Computed values

| compound | space group | case | method | remark | result |
|---|---|---|---|---|---|
| ZnHgSi₂As₄ | Pc | gap: own, wavelength: 1064, thickness: 500 | r²SCAN with independent particles and HSEsol's gap, where absorption reaches 1 per μm | - | photon energy at which the absorption coefficient reaches 1 μm⁻¹ 1.74 eV |
| KB₃S₅ | C2 | gap: HSE06, wavelength: 589, thickness: 500 | r²SCAN with independent particles and HSE06's gap, where absorption reaches 1 per μm | by direct transitions alone, 0.09 eV above the indirect gap | photon energy at which the absorption coefficient reaches 1 μm⁻¹ 3.41 eV |
| GaPt₂SbS₂ | P2₁ | gap: G0W0, wavelength: 248, thickness: 500 | r²SCAN with independent particles and G0W0's gap, where absorption reaches 1 per μm | by direct transitions alone, 0.56 eV above the indirect gap | photon energy at which the absorption coefficient reaches 1 μm⁻¹ 0.98 eV |
| PrKS₂ | R-3m | - | r²SCAN+rVV10 with independent particles and HSE06's gap, where absorption reaches 1 per μm | by direct transitions alone, 0.49 eV above the indirect gap | photon energy at which the absorption coefficient reaches 1 μm⁻¹ 3.61 eV |
| VTiO₃ | Pna2₁ | - | r²SCAN+U with independent particles and r²SCAN+U's gap, where absorption reaches 1 per μm | by direct transitions alone, 0.12 eV above the indirect gap | photon energy at which the absorption coefficient reaches 1 μm⁻¹ 0.98 eV |
| YSiHBrF₃ | P2/m | - | r²SCAN with independent particles and HSE06's gap, where absorption reaches 1 per μm | - | photon energy at which the absorption coefficient reaches 1 μm⁻¹ 3.20 eV |
| NbYO₃ | Pca2₁ | - | r²SCAN with independent particles and HSE06's gap, where absorption reaches 1 per μm | - | photon energy at which the absorption coefficient reaches 1 μm⁻¹ 2.25 eV |
| tungsten disulphide (WS₂) | P-62c | gap: HSE06, wavelength: 589, thickness: 500 | r²SCAN+rVV10 with independent particles and HSE06's gap, where absorption reaches 1 per μm | by direct transitions alone, 0.62 eV above the indirect gap | photon energy at which the absorption coefficient reaches 1 μm⁻¹ 2.42 eV |
| CdCu₂SiTe₂Se₂ | Fmm2 | - | r²SCAN with independent particles and HSE06's gap, where absorption reaches 1 per μm | - | photon energy at which the absorption coefficient reaches 1 μm⁻¹ 1.31 eV |
| Nb2V4O9 | Pbcn | - | r²SCAN+U with independent particles and r²SCAN+U's gap, where absorption reaches 1 per μm | - | photon energy at which the absorption coefficient reaches 1 μm⁻¹ 1.17 eV |
| TiMgRb₃Br₉ | P3m1 | - | r²SCAN with independent particles and HSE06's gap, where absorption reaches 1 per μm | by direct transitions alone, 0.09 eV above the indirect gap | photon energy at which the absorption coefficient reaches 1 μm⁻¹ 2.25 eV |
| Ba₁₆GeO₁₇ | P2₁/m | gap: HSE06, wavelength: 589, thickness: 500 | r²SCAN+rVV10 with independent particles and HSE06's gap, where absorption reaches 1 per μm | - | photon energy at which the absorption coefficient reaches 1 μm⁻¹ 1.63 eV |
| double perovskite Ca2FeOsO6 | P21/c | - | r²SCAN+U with independent particles and r²SCAN+U's gap, where absorption reaches 1 per μm | by direct transitions alone, 0.53 eV above the indirect gap | photon energy at which the absorption coefficient reaches 1 μm⁻¹ 1.57 eV |
| Ga4As4H4IBr3 | Pm | - | r²SCAN+rVV10 with independent particles and HSE06's gap, where absorption reaches 1 per μm | 0.31 eV above the gap | photon energy at which the absorption coefficient reaches 1 μm⁻¹ 1.86 eV |
| MoNbO₄ | I4₁md | - | r²SCAN+U with independent particles and r²SCAN+U's gap, where absorption reaches 1 per μm | by direct transitions alone, 0.08 eV above the indirect gap | photon energy at which the absorption coefficient reaches 1 μm⁻¹ 1.66 eV |
| Ga₄In₆Te₂₅ | P4/m | - | an independent-particle absorption spectrum (r²SCAN+rVV10, shifted to HSE06's gap) | by direct transitions alone, 0.12 eV above the indirect gap | photon energy at which the absorption coefficient reaches 1 μm⁻¹ 1.60 eV |
| Sn₆HfS₈ | Fm-3m | - | an independent-particle absorption spectrum (r²SCAN, shifted to HSE06's gap) | - | photon energy at which the absorption coefficient reaches 1 μm⁻¹ 0.78 eV; long-wavelength birefringence in the independent-particle approximation 0.000; spread of the absorption onset energy E_onset between polarisations 0.00 eV; static refractive index in the independent-particle approximation 4.06; ion-clamped dielectric constant within the independent-particle approximation (IPA) 16.45; theoretical maximum solar cell efficiency for a film 100 nm thick 13.9 % |
| BaLaMoTcO6 | Pc | - | r²SCAN+U with independent particles and r²SCAN+U's gap, where absorption reaches 1 per μm | by direct transitions alone, 0.26 eV above the indirect gap | photon energy at which the absorption coefficient reaches 1 μm⁻¹ 1.92 eV |
| GaN3 | C2/c | - | r²SCAN with independent particles and HSE06's gap, where absorption reaches 1 per μm | by direct transitions alone, 0.63 eV above the indirect gap | photon energy at which the absorption coefficient reaches 1 μm⁻¹ 2.83 eV |
| Li2Ca5Si4S8 | P-3m1 | - | r²SCAN+rVV10 with independent particles and HSE06's gap, where absorption reaches 1 per μm | - | photon energy at which the absorption coefficient reaches 1 μm⁻¹ 1.66 eV |
| Al₇GaTe₁₂ | Pm | - | r²SCAN+rVV10 with independent particles and HSE06's gap, where absorption reaches 1 per μm | by direct transitions alone, 0.32 eV above the indirect gap | photon energy at which the absorption coefficient reaches 1 μm⁻¹ 1.69 eV |
| LaSb₃Te₇Se₂ | C222₁ | - | an independent-particle absorption spectrum (r²SCAN, shifted to HSE06's gap) | by direct transitions alone, 0.12 eV above the indirect gap | photon energy at which the absorption coefficient reaches 1 μm⁻¹ 1.37 eV |
| MgGa(CN₂)₂(OH) | P1 | gap: HSE06, wavelength: 589, thickness: 500 | r²SCAN with independent particles and HSE06's gap, where absorption reaches 1 per μm | by direct transitions alone, 0.41 eV above the indirect gap | photon energy at which the absorption coefficient reaches 1 μm⁻¹ 4.57 eV |
| GaPHI | P3m1 | - | r²SCAN+rVV10 with independent particles and HSE06's gap, where absorption reaches 1 per μm | 1.35 eV above the gap | photon energy at which the absorption coefficient reaches 1 μm⁻¹ 2.71 eV |
| BeZn₂O₃ | Imm2 | - | r²SCAN with independent particles and HSE06's gap, where absorption reaches 1 per μm | - | photon energy at which the absorption coefficient reaches 1 μm⁻¹ 3.64 eV |
| Cd2HfO4 | Pnma | - | an independent-particle absorption spectrum (r²SCAN, shifted to HSE06's gap) | 0.83 eV above the gap | photon energy at which the absorption coefficient reaches 1 μm⁻¹ 3.77 eV |
| Ga₂Se₅ | I4/m | - | r²SCAN with independent particles and HSE06's gap, where absorption reaches 1 per μm | by direct transitions alone, 0.12 eV above the indirect gap | photon energy at which the absorption coefficient reaches 1 μm⁻¹ 2.40 eV |
| Ta₂YO₅N | Pc | gap: HSE06, wavelength: 589, thickness: 500 | r²SCAN with independent particles and HSE06's gap, where absorption reaches 1 per μm | - | photon energy at which the absorption coefficient reaches 1 μm⁻¹ 4.47 eV |
| magnesium tungsten oxide (MgWO₄) | C2/m | gap: own, wavelength: 589, thickness: 500 | r²SCAN with independent particles and r²SCANh's gap, where absorption reaches 1 per μm | by direct transitions alone, 0.52 eV above the indirect gap | photon energy at which the absorption coefficient reaches 1 μm⁻¹ 4.50 eV |
| HfTi5O12 | Cmmm | - | r²SCAN with independent particles and HSE06's gap, where absorption reaches 1 per μm | by direct transitions alone, 0.52 eV above the indirect gap | photon energy at which the absorption coefficient reaches 1 μm⁻¹ 4.06 eV |
| SrSc2S4 | Pnma | - | r²SCAN+rVV10 with independent particles and HSE06's gap, where absorption reaches 1 per μm | 0.61 eV above the gap | photon energy at which the absorption coefficient reaches 1 μm⁻¹ 2.90 eV |
| Tb₂BaS₄ | Pnma | - | r²SCAN+rVV10 with independent particles and HSE06's gap, where absorption reaches 1 per μm | 0.77 eV above the gap | photon energy at which the absorption coefficient reaches 1 μm⁻¹ 3.35 eV |